BeAs2 [C2/c], external pressure of 12 GPa by TM (remark: doubtful) -> electron effective mass 0.36 m_e
Hf3Si5C8 [P3m1] by GGA-PBEsol -> electron effective mass 0.93 m_e
C10H4F3NO2S [P21/c], external pressure of 6 GPa by rVV10 (remark: doubtful) -> electron effective mass 7.58 m_e
MgSc2ZrO6 [R3] by SCAN -> electron effective mass 2.06 m_e
GaAl5P4As2 [Cm], +2% biaxial strain in the (001) plane, other dimensions held by GGA-PBEsol -> electron effective mass 0.21 m_e
gallium(II) bromide [Cm] by mTASK -> electron effective mass 1.13 m_e
C24H56BiI9N4 [P-1] by HSE (remark: doubtful: the cell may not be fully relaxed) -> electron effective mass 5.64 m_e
C26H10N4O4 [P-1] by HSE06+D3(BJ) (remark: doubtful) -> electron effective mass 1.09 m_e